ordered Sn0.25Ge0.25Si0.5O2 in Imm2 (+0.5% strain applied along the [010] axis) was studied in r²SCAN, where its longest Ge bond length in the first coordination shell equals 1.927 Å and its average strain perpendicular to the loading direction equals -0.046 %.
Within GGA-PBEsol, CoNiGeSi in Pmmm is found to have a longest Ge bond length in the first coordination shell of 2.462 Å.
Within GGA-PBEsol, ordered Ge0.25Si0.75 in Pmn21 (+0.75% equibiaxial strain in (001)) is found to have a longest Ge bond length in the first coordination shell of 2.410 Å and a strain along the (001) plane normal of -0.593 %.
TiNbGe2Si2 in C2 (-0.5% strain applied along the [100] axis) was studied in GGA-PBEsol, where its longest Ge bond length in the first coordination shell equals 3.289 Å and its average strain perpendicular to the loading direction equals 0.083 %.
ordered Ge0.75Si0.25 in C2/m (-0.8% equibiaxial strain in (100)) was studied in GGA-PBEsol, where its longest Ge bond length in the first coordination shell equals 2.453 Å and its strain along the (100) plane normal equals 0.334 %.
GeSi2O6 in C2 (+1% equibiaxial strain in (001)) was studied in GGA-PBE, where its longest Ge bond length in the first coordination shell equals 1.755 Å and its strain along the (001) plane normal equals -0.431 %.
ordered Ge1.5Si1.5N4 in Pm (-1.6% equibiaxial strain in (001)) was studied in r²SCAN, where its longest Ge bond length in the first coordination shell equals 1.848 Å and its strain along the (001) plane normal equals 1.202 %.
Within GGA-PBEsol, ordered Ge0.25Si0.75O2 in P2/m (+2% equibiaxial strain in (010)) is found to have a longest Ge bond length in the first coordination shell of 1.981 Å and a strain along the (010) plane normal of -1.020 %.
GePb5C5Sn in Cm (+3% biaxial strain in the (001) plane) was studied in GGA-PBEsol, where its longest Ge bond length in the first coordination shell equals 2.666 Å and its strain along the (001) plane normal equals -1.388 %.
Within GGA-PBE, HfGeO4 in Cmmm (+1.5% strain applied along the [010] axis) is found to have a longest Ge bond length in the first coordination shell of 1.982 Å and an average strain perpendicular to the loading direction of -0.085 %.
ordered Si3.5Ge1.5C2 in Imm2 (+3% equibiaxial strain in (001)) was studied in GGA-PBEsol, where its longest Ge bond length in the first coordination shell equals 2.357 Å and its strain along the (001) plane normal equals -2.386 %.
Ni2GeSi in Pmn21 (-1% uniaxial strain along [010]) was studied in GGA-PBEsol, where its longest Ge bond length in the first coordination shell equals 2.743 Å and its average strain perpendicular to the loading direction equals 0.337 %.
Within GGA-PBE, ordered Si0.125Ge0.875 in Amm2 (-1% strain applied along the [010] axis) is found to have a longest Ge bond length in the first coordination shell of 2.494 Å.
Pd2GeBi in Cm (+1% strain applied along the [100] axis) was studied in GGA-PBE, where its longest Ge bond length in the first coordination shell equals 2.943 Å and its average strain perpendicular to the loading direction equals -0.377 %.
Within GGA-PBE, ordered Sn0.5Ge0.5Sc2Te4 in C222 is found to have a longest Ge bond length in the first coordination shell of 3.027 Å.
Sn2Ge5Se7 in C2/m (-3% uniaxial strain along [001]) was studied in GGA-PBEsol, where its longest Ge bond length in the first coordination shell equals 2.877 Å and its average strain perpendicular to the loading direction equals 0.948 %.